Crystal, Space group, Method, Modulus of rigidity [GPa], Young's modulus (Y) [GPa], ν, Crystallographic density D_x [g/cc], K [GPa], Universal anisotropy
Mg4Rh3Ag, R-3m, r²SCAN, 56.2, 145, 0.29, 6.96, 113, 0.40